According to r2SCAN+rVV10, K2DySbTe4 (space group P2/m) has an electron effective mass along b of 0.15 mₑ, a me* at 3° from a of 0.31 mₑ and an electron effective mass in a direction tilted 3 degrees from the perpendicular to the ab plane of 0.63 mₑ.
According to r2SCAN+U, ZnMnGe2O6 (space group P21/c) has an effective mass of electrons at an angle of 25° to the crystallographic c axis of 0.32 mₑ, an electron effective mass me* at 5° to [101] of 0.36 mₑ and an electron effective mass along b of 0.37 mₑ.
At the r2SCAN+U level, K2Fe2O(AsO4)2 (space group Pnma) shows an electron effective mass along b of 0.92 mₑ.
At the r2SCAN level, NaAuF5 (space group P-1) shows an electron effective mass me* at 2° to [101] of 6.0 mₑ and an electron effective mass me* at 11° to [1−10] of 29 mₑ.